Simulation summary

In the lab, BCo2 (I4/mcm) shows a saturation moment per atom of 0.507 μB (printed per 3d atom). Calculations on BCo2 (space group I4/mcm) with DFT (PBE) yield a net moment of 0.57 μB per atom.

Calculations on CuTi (space group Pm-3m) (on the lattice of CuZr) with hybrid DFT (HSE06) yield a largest spin moment on one atom of 0.928 μB.

With DFT (PBE), we obtain for Bi2Pd3S2 (space group R-3m) (remark: doubtful: it includes the strain energy of another functional's geometry) an energy of formation of -0.28 eV per atom.

Calculations on Hf2KO6Sc (space group Pmm2) with PET-OMat-S (machine-learned potential) yield a volume of 14.0 Å³ per atom.

With DFT (PBEsol), we obtain for SnPbSi2Ge4 (space group I-4) (-1% biaxial strain in the (001) plane) an energy relative to the unstrained cell of 1.741 meV/atom and a mean in-plane stress, positive in tension of -1.095 GPa.

With PET-OMAD-S+D3(BJ) (machine-learned potential), we obtain for AlIn2P3 (space group P3m1) an elastic constant C44 of 28.46 GPa, a Poisson's ratio (Hill average) of 0.308, a Vickers hardness (empirical estimate) of 4.964 GPa, a longitudinal speed of sound in a polycrystal of 5.307 km/s, a transverse speed of sound in a polycrystal of 2.797 km/s and an elastic Debye temperature of 327.3 K.

Calculations on Ag2BiLi4Sb (space group P4/nmm) (+0.5% uniaxial strain along [100]) with DFT (PBEsol) yield a volume of 17.8 Å³ per atom.

With PBE+D3(BJ), we obtain for TaSn2S6 (space group P-3m1) a volume of 21.1 Å³ per atom.